Simulation summary

[r2SCAN meta-GGA] tetragonal CrNi2Pd [No. 123]: quadrupole coupling size (Ni) = 2.68 MHz, highest NQR line (Ni) = 1.41 MHz, field gradient Vzz (Pd) = 1.27 ×10²¹ V/m², field gradient's asymmetry (Pd) = 0.00, quadrupole coupling size (Pd) = 20.3 MHz, highest NQR line (Pd) = 6.10 MHz
[r2SCAN meta-GGA] SrPtAl [Pbcm]: quadrupole coupling size (Al) = 7.48 MHz, highest NQR line (Al) = 2.19 MHz
[r2SCAN+rVV10] rhombohedral TlAgIn2Cl8 [No. 148]: quadrupole coupling size (In) = 12.8 MHz, highest NQR line (In) = 2.14 MHz
[r2SCAN meta-GGA] tetragonal SrZn2AlGe [No. 107]: quadrupole coupling size (Zn) = 10.7 MHz, highest NQR line (Zn) = 3.22 MHz, field gradient Vzz (Al) = -0.24 ×10²¹ V/m², field gradient's asymmetry (Al) = 0.00, quadrupole coupling size (Al) = 0.857 MHz, highest NQR line (Al) = 0.257 MHz
[r2SCAN+U] monoclinic Rb2KCeBr6 [No. 14]: quadrupole coupling size (K) = 0.544 MHz, highest NQR line (K) = 0.294 MHz
[r2SCAN meta-GGA] trigonal RbTiIO6 [No. 149]: quadrupole coupling size (Ti) = 11.9 MHz, highest NQR line (Ti) = 2.56 MHz, field gradient Vzz (I) = 0.33 ×10²¹ V/m², field gradient's asymmetry (I) = 0.00, quadrupole coupling size (I) = 5.53 MHz, highest NQR line (I) = 1.66 MHz
[r2SCAN meta-GGA] TiIr4Zn2Ge [P4/mmm]: quadrupole coupling size (Ge) = 3.01 MHz, highest NQR line (Ge) = 0.501 MHz
[r2SCAN meta-GGA] monoclinic KNiUS4 [No. 11]: quadrupole coupling size (Ni) = 24.7 MHz, highest NQR line (Ni) = 12.7 MHz
[r2SCAN+rVV10] Tl2SnSeS [P21/m]: quadrupole coupling size (S) = 11.3 MHz, highest NQR line (S) = 5.64 MHz
[r2SCAN meta-GGA] tetragonal Rh5CuZn2B2 [No. 127]: quadrupole coupling size (Zn) = 3.91 MHz, highest NQR line (Zn) = 1.10 MHz, field gradient Vzz (B) = 0.58 ×10²¹ V/m², field gradient's asymmetry (B) = 0.45, quadrupole coupling size (B) = 0.571 MHz, highest NQR line (B) = 0.295 MHz
[r2SCAN+U] rhombohedral Mn2GaCr3O8 [No. 166]: quadrupole coupling size (Ga) = 11.1 MHz, highest NQR line (Ga) = 5.54 MHz, field gradient Vzz (Cr) = -2.06 ×10²¹ V/m², field gradient's asymmetry (Cr) = 0.02, quadrupole coupling size (Cr) = 7.48 MHz, highest NQR line (Cr) = 3.74 MHz
[r2SCAN+rVV10] monoclinic lanthanum sulfide chloride (LaSCl) [No. 14]: quadrupole coupling size (S) = 0.993 MHz, highest NQR line (S) = 0.503 MHz, field gradient Vzz (Cl) = -3.85 ×10²¹ V/m², field gradient's asymmetry (Cl) = 0.86, quadrupole coupling size (Cl) = 7.61 MHz, highest NQR line (Cl) = 4.25 MHz